According to r2SCAN+U fit to orders, cubic perovskite MnTlCl3 (transition: Néel) has a Weiss constant from a fit to ordered spin states of -188 K, a magnon bandwidth from energy mapping of 16 meV and a magnon velocity from energy mapping of 6.9 km s⁻¹. Experimentally, it has a Curie-Weiss temperature of -231 K (powder, fit above 160 K).